Simulation summary

niobium disilicide (NbSi2) [P6222], H interstitial, under 1 bar of H2, if no compound forms
functional: r2SCAN
remark: not checked against measurements
common logarithm of the equilibrium H-to-host atom ratio in solid solution at 100 °C: -14.4
common logarithm of the equilibrium H-to-host atom ratio in solid solution at 400 °C: -9.6
common logarithm of the equilibrium H-to-host atom ratio in solid solution at 800 °C: -7.4

CO adsorbed on Al/Co-terminated CoAl(110) precovered with 6.6 CO per nm², 0.91 nm² cell
functional: optB88-vdW//rev-vdW-DF2
remark: the same calculation in rev-vdW-DF2 missed its lab check on clean surfaces
surface binding energy of the adsorbate, E_b (negative if bound): -1.66 eV
shift in adsorption energy vs. the clean surface (positive if weaker): 0.57 eV

Hf(HN(CH3)2)(N(CH3)2)2N adsorbed on Hf/N-terminated HfN(100)
functional: r2SCAN+rVV10//rev-vdW-DF2
remark: the same calculation in rev-vdW-DF2 missed its lab check
formation energy relative to Hf(s), CH4(g), NH3(g) and H2(g): 0.45 eV

a-SiO2 surface, F surface density 4.1 nm⁻², etch step (*O)SiF3 + F(g) → *O• + SiF4(g) (F• breaking the last Si-O back bond, from the Si side; once the site has reacted with 2 HF), at a site where one Si atom starts bonded to F at 1.56, F at 1.57, F at 1.57, O at 1.60 Å, 1.45 nm² cell
functional: RPBE//r2SCAN+rVV10
remark: not checked against measurements; one patch of a glass that a learned potential made; one site of one small amorphous model; the surface is metastable, as it has a lower form
ΔE_ads before reaction (negative if bound): -0.01 eV
energy of the separated products relative to the separated reactants: -1.31 eV
reaction energy from the separated reactants to the adsorbed products, before desorption: -0.96 eV
reaction energy of the product desorption step: -0.35 eV

wurtzite aluminum nitride, Pt dopant on an Al site, charge +1, spin 1, about C3v symmetry, nucleus: N with 4 Al at 1.87 to 1.90 Å, 4.79 Å from the atom with the most spin, mean of 6 alike
functional: r2SCAN on HSE06 geometries
remark: in a test radical the isotropic part was over 25% off the all-electron value
a_iso(¹⁴N): 1.50 MHz
¹⁴N dipolar HFCC A_dip (A∥ = A_iso + 2A_dip): 0.56 MHz

reaction in which H2O2 oxidizes the Si-Si bond of the silicon model cluster SiF3-SiH2OH in water, 3 further explicit waters, etchant at 1 mol/L, multistep oxidation
functional: DLPNO-CCSD(T)/CBS//B3LYP-D4 plus ωB97M-V/SMD solvation
remark: this method missed its lab check; the change with temperature is unreliable
per-bond log10 TST rate (rate in s⁻¹) for 1 M etchant at T = 80 °C: 3.5

hydroxylated α-Al2O3(0001) slab carrying 15.3 bridging OH groups per square nanometer of surface, Br atom (in AlBr2; bonded to Al; accepting an H bond from O; one of 2 alike) of the adsorbed product of the step O-H* + AlBr3 → O-AlBr2* + HBr, coverage 0.73 per nm²
functional: PBEsol ΔSCF on r2SCAN+rVV10 geometries
remark: its lab check passed, but had no case like this; the product may have lower forms
Br 3d5/2 binding energy (referenced to the vacuum level of the adsorbate-free surface, calibrated to one measured line): 72.64 eV

amorphous In-Zn oxide (In:Zn = 5:1), O atom (bonded to 2 In and 2 Zn at 2.03 to 2.25 Å) (the higher in coupling of 2 such), defect-free, quenched sample 5
functional: HSE06 on r2SCAN geometries
remark: such values missed their lab check; a learned potential made the glass
C_Q (e²qQ/h) of ¹⁷O: 3.65 MHz

4H-silicon carbide [P63mc], complex of a N dopant on a C site and a N dopant on a C site, in its lowest form at each charge
functional: HSE06
remark: the pair may not be bound; not checked against measurements
minimum principal component of the elastic dipole tensor, charge state +1, Fermi level at the valence band maximum (positive for expansion): -12.5 eV
intermediate principal double-force moment of the defect (elastic dipole, positive = expansive), charge +1, Fermi level at the top of the valence band: -7.2 eV
P_max(q = +1, E_F = E_VBM), largest eigenvalue of the elastic dipole tensor (positive = expansion): -0.4 eV

the reaction Al(CH3)(Cp)* → Al(CH3)* + (Cp)* on Al-terminated NiAl(100)
functional: r2SCAN+rVV10//rev-vdW-DF2
remark: this method puts whole depositions too far uphill; an adsorbate's ring lies on the surface, and has nearly left its metal
energy change of the surface reaction, each species adsorbed on its own: -1.31 eV

the reaction SiH2I2* → SiH2I* + I* on Si-terminated CoSi2(111) precovered with 9.0 Cl per nm², 1.12 nm² cell
functional: rev-vdW-DF2
remark: not checked against measurements; the surface itself rearranges; the layer rearranges into a higher form than its reference, and a lower one may exist; may include a further rebuilding of the surface
energy change of the surface reaction, each species adsorbed on its own: 1.55 eV

(100)-oriented silicon (2×1 surface, 1 NH2 + 1 H on each dimer, all NH2 on one side of the dimer row), etch step (*Si)2(*SiH)Si(NH2) + HCl(g) → (*Si)2(*SiH)SiCl + NH3(g) (HCl replacing NH2), 1.18 nm² cell
functional: r2SCAN+rVV10
remark: this method missed its lab check on barriers; a higher saddle may lie on the way; the saddle covers only a later part of the step
ΔE_TS vs. isolated reactants: -0.48 eV

an adatom of Ni on the Se face on free-standing monolayer WSSe (Janus 2H)
functional: rev-vdW-DF2
remark: not checked against measurements
neutral-state formation energy with face-centred cubic nickel as the reference phase: 2.19 eV

amorphous In-Ga-Zn-O (In:Ga:Zn = 1:4:1), Ga atom (bonded to 5 O; 3.14 Å from the defect) at interstitial H (charge -1; as H on metal; nearest metals Zn at 1.8 Å, In at 1.9 Å, Ga at 2.9 Å, Zn at 2.9 Å and In at 3.1 Å)
functional: r2SCAN
remark: not checked against measurements; a learned potential made the glass; usually not the lowest form at this charge; without the cell's charged background, about 0.2 eV higher per unit of positive charge; with the core hole its sign may differ
Ga 1s binding energy shift in the initial-state approximation, relative to the Ga mean in the pristine film: -0.16 eV
initial-state contribution to the Ga 1s binding energy shift, referenced to the same atom with no defect present: -0.10 eV

amorphous HfO2 on amorphous In3GaZn2O8, In atom (bonded to 6 O at 2.03 to 2.36 Å; bonded to the added O; 0.9 Å into the amorphous In3GaZn2O8 from the interface) at interstitial O (charge -2; 0.7 Å into the amorphous HfO2 from the interface) in a stack
functional: HSE06 ΔSCF
remark: atoms' shifts narrowly missed their lab check; one small model of the interface; includes a wider rearrangement of the stack
In 3d BE shift vs. the same atom without the defect: -0.93 eV

Si dangling bond (backed by two N and one O) near the interface of SiO2 on Si3N4, 0.7 Å into the amorphous Si3N4 from interface 2, total charge +1, reaction: Si-H → bare Si + H on a nearby anion
functional: r2SCAN + harmonic transition-state theory
remark: one path at one site in one model; only H's modes are counted; no tunnelling; not checked against measurements
reverse-rate isotope ratio, H over D, at T = 125 °C: 4.2
reverse-rate isotope ratio, H over D, at T = 400 °C: 2.5

dissociation of adsorbed IrF6 into adsorbed IrF5 and adsorbed F on the Si-terminated (011) surface of IrSi (b < a < c setting) precovered with 7.6 Cl per nm², 1.57 nm² cell
functional: RPBE//rev-vdW-DF2
remark: the barrier may be too high, as the path starts above the reactants' lowest state; the layer rearranges into a higher form than its reference, and a lower one may exist; the saddle is mainly another motion than the bond's breaking; the clean surface's value is doubtful
difference in gas-referenced transition-state energy between the covered and clean surfaces (covered − clean): 3.11 eV

gas-phase protolysis Pt(MeCp)(CH3)3 + HBr → Pt(MeCp)(CH3)2Br + CH4
functional: ωB97X-D3(BJ)
singlet TS entropy with respect to the isolated reactants (step 1 of 2, 298 K, 1 bar): -163.3 J/(mol K)
zero-point energy contribution to the transition-state enthalpy relative to the separated reactants (singlet pathway, step 1 of 2): 4.1 kJ mol⁻¹

GaN [P63mc], ordered alloy with Sc on 1 of 4 Ga sites, wurtzite structure, neutral Ga3ScN4 cell of symmetry P3m1, Sc fills whole (0001) planes, in shear on (10-10) along [-12-10], other stresses relaxed
functional: r2SCAN
remark: a metastable form, as the cell has a lower one with no load; on a coarse k-mesh that may miss the band edges
energy gap E_g at the strain where the r2SCAN stress is largest (top of the filled states to bottom of the empty states, vanishing if the solute adds free electrons or holes): 1.80 eV

monoclinic zirconium oxide, N dopant on an O site, on the O site with 3 Zr neighbours at a mean 2.09 Å, net spin 1 μB at charge +4 and 0 μB at charge +3, in a metastable form at charge +3
functional: DD-r2SCAN
remark: it has rearranged away from the named sites; one charge is never the lowest (negative U); other motions may carry the capture; such barriers missed their lab check, and real ones can be far lower
electron capture barrier from Marcus theory (initial charge state +4): 0.54 eV

bare InP(110), recoil ejection of In from the surface, kick along the outward normal to the In atom, which has 3 In-P bonds to the surface and lies 0.64 Å below the highest atom, 1.47 nm² cell at 0 K, one trajectory after a recoil of 6.812 eV
functional: r2SCAN molecular dynamics
magnetization integrated over the atomic spheres of the In at 16.02 fs: 0.00 μB
magnetization integrated over the atomic spheres of the In at 33.39 fs: 0.00 μB
magnetization integrated over the atomic spheres of the In at 49.52 fs: 0.00 μB
magnetization integrated over the atomic spheres of the In at 71 fs: 0.00 μB
magnetization integrated over the atomic spheres of the In at 93.94 fs: 0.00 μB
magnetization integrated over the atomic spheres of the In at 114.25 fs: 0.00 μB

bare TiN (100) substrate, N atom (in C4H12HfN2; bonded to 2 C and Hf) of the adsorbed product of the step Hf(NMe2)3* → Hf(NMe2)2* + NMe2* (earlier: Hf(NMe2)4 dissociates at its bond to NMe2), coverage 0.86 per nm²
functional: PBEsol ΔSCF on r2SCAN+rVV10 geometries
remark: not checked against measurements; the program warned about the relaxation's electronic state; the product may have lower forms; the hole is probably overscreened in this small cell
N 1s CLS (reference: N bonded to 2 C and Hf in gaseous Hf(NMe2)4, adsorbate-free surface WF added): -1.66 eV

amorphous La2Si2O7, one triplet O2 molecule
functional: r2SCAN+rVV10
remark: not checked against measurements; a learned potential made the glass; the search can miss sites where the gas takes an electron or reacts
dissolution energy at the most favourable site (referenced to the free gas, negative for binding, 5-cell median): 0.06 eV
ΔE_sol with ZPE (most stable site, relative to the free gas, < 0 if bound, median of 5 cells): 0.10 eV

IrAl [Pm-3m], argon trapped by the iridium vacancy
functional: PBEsol on rescaled r2SCAN geometries
remark: not checked against measurements; the real crystal is probably full of vacancies, unlike this ideal one; the small cell strains the interstitial, raising its energy
log₁₀(N_vac/N_host) for a trapped Ar fraction of 0.5 at T = 100 °C: -92.1
log₁₀(N_vac/N_host) for a trapped Ar fraction of 0.5 at T = 400 °C: -51.0
log₁₀(N_vac/N_host) for a trapped Ar fraction of 0.5 at T = 800 °C: -31.9

hydroxylated anatase TiO2(001) with 4.7 terminal OH/nm², reaction (O)2Ti(OiPr)2* + H2O → (O)2Ti(OH)(OiPr)* + iPrOH (co-reactant's ligand exchange; following O-H* + Ti(OiPr)4 → O-Ti(OiPr)3* + iPrOH and then O-H* + O-Ti(OiPr)3* → (O)2Ti(OiPr)2* + iPrOH; the grafted Ti is bonded to two O of the surface), 1.28 nm² cell
functional: RPBE//r2SCAN+rVV10
remark: r2SCAN+rVV10 missed its lab check on barriers
E_a from the adsorbed state: 0.63 eV
energy of the transition state above the separated reactants: 0.56 eV
E_b,rev referenced to the adsorbed products: 0.37 eV
energetic span δE, max(E_j − E_i) with state j after state i, desorption included: 0.63 eV

ScAl7N8 [Cm], Li on Al's site, an ordered alloy, on the 2a site with 4 N neighbours at a mean 1.91 Å
functional: DD-RSH-CAM
remark: a lower state may be missing
PL FWHM (300 K, electron capture, initial charge -1): 0.60 eV

an N dangling bond (backed by two Si and one Ga) near the interface of Si3N4 on the polar faces of GaN, 1.3 Å into the amorphous Si3N4 from interface 1, the Ga face, (0001), of GaN against Si3N4
functional: TASK
remark: one site in one model; the carrier is trapped on other atoms nearby; involves a charge at which the stack's own anions bond to each other; the same calculation in HSE06 missed its lab check
effective correlation energy U for defect charge q = 0: 0.10 eV

shorted capacitor of polar (Pca21) Hf0.5Zr0.5O2 (001) on Ti-ended TiN(111) and under Pd(111), 8 cation planes thick, ordered alloy, rock-salt TiN and fcc Pd strained to fit the film, abrupt single-domain model, polarization counted from cubic fluorite, polarized toward the top interface, at the interface that the polarization points away from
functional: r2SCAN+rVV10
remark: not checked against measurements; the top electrode is strained by up to 5.4%
number of contacts per unit area between film Hf and electrode Ti atoms: 13.9 per nm²
minimum Hf(film)–Ti(electrode) interatomic distance d_min: 3.00 Å
average Hf–Ti contact length (Hf in the film, Ti in the electrode): 3.50 Å

gallia (Ga2O3) [C2/m], (1 1 1) facet, β-gallia-type structure, axes b < c < a, β = 104°, 17.9 Å slab, relaxed in the 1×1 cell, cut between atomic planes 1.16 Å apart, with O outermost on both sides, on one of the slab's two faces, for the Ga atom 0.88 Å below the outermost atom
functional: r2SCAN
remark: a lower structure may be missing
outward displacement from the ideal bulk position: -0.34 Å
lateral atomic relaxation from the bulk-truncated position: 0.98 Å
Bader charge: 1.89 e
shortest Ga-O interatomic distance: 1.782 Å

amorphous Ta2O5 with 4.7 OH per nm², C atom (bonded to 2 C and N) of intact adsorbed aniline, coverage 0.79 per nm²
functional: r2SCAN on r2SCAN+rVV10 geometries
remark: one small patch, and a learned potential made the glass; the surface is metastable, as it has a lower form
ground-state Bader charge of C: 0.26 e
Bader charge on C in the core-hole state, including the charge of the hole: -0.85 e
Bader electrons gained by the adsorbate upon core-hole creation (overestimates the charge transfer): 0.11

cadmium(II) sulfide (CdS) [P63mc], wurtzite structure, in shear on (0001) along [1-100], other stresses relaxed
functional: RPBE
shear component of the Cauchy stress at an imposed shear strain of 21%: 2.69 GPa
shear component of the Cauchy stress at an imposed shear strain of 24.5%: 2.96 GPa
shear component of the Cauchy stress at an imposed shear strain of 28%: 3.14 GPa
shear component of the Cauchy stress at an imposed shear strain of 31.5%: 3.23 GPa
shear component of the Cauchy stress at an imposed shear strain of 35%: 3.12 GPa

polar orthorhombic (Pca21) Hf0.5Zr0.5O2 with Y on 12.5% of the cation sites and compensating vacancies on 3.12% of the O sites, clamped to the polar phase's (111) plane at -2% biaxial strain, in its own lowest orientation, one quasi-random Hf14Zr14Y4O62 cell
functional: HSE06 on r2SCAN+rVV10 geometries
remark: not checked against measurements
highest occupied level relative to that of the polar Pca2_1 film, aligned at the anions: 0.00 eV
CBO with respect to the polar Pca21 film, aligned at the anions: 0.00 eV